DFT results

tmeda adsorbed on Al-terminated Ni2Al3(10-11), tmeda: tetramethylethylenediamine; detailed balance with unit sticking on optB88-vdW//rev-vdW-DF2 (remark: the same calculation in rev-vdW-DF2 missed its lab check on binding energies); log10 of the desorption rate constant in s⁻¹ at 200 °C: 2.0; log10 of the desorption rate constant in s⁻¹ at 300 °C: 5.0; log10 of the desorption rate constant in s⁻¹ at 400 °C: 7.1
SiCl3CH3 adsorbed on the Co/Si-terminated CoSi2(110) surface; detailed balance with unit sticking on optB88-vdW//rev-vdW-DF2 (remark: the same calculation in rev-vdW-DF2 missed its lab check on binding energies); log10 of the desorption rate constant in s⁻¹ at 200 °C: 10.5; log10 of the desorption rate constant in s⁻¹ at 300 °C: 11.4; log10 of the desorption rate constant in s⁻¹ at 400 °C: 12.0
SiCl3N(CH3)2 on the Ni/Si-terminated NiSi(010) surface (b < a < c setting); detailed balance with unit sticking on rev-vdW-DF2 (remark: this method missed its lab check on binding energies); log10 of the desorption rate constant in s⁻¹ at 200 °C: 10.9; log10 of the desorption rate constant in s⁻¹ at 300 °C: 11.9; log10 of the desorption rate constant in s⁻¹ at 400 °C: 12.7
Al(CH3)2Cp adsorbed on Al/Cu-terminated θ-CuAl2(101); detailed balance with unit sticking on optB88-vdW//rev-vdW-DF2 (remark: the same calculation in rev-vdW-DF2 missed its lab check on binding energies); log10 of the desorption rate constant in s⁻¹ at 200 °C: 4.5; log10 of the desorption rate constant in s⁻¹ at 300 °C: 6.8; log10 of the desorption rate constant in s⁻¹ at 400 °C: 8.3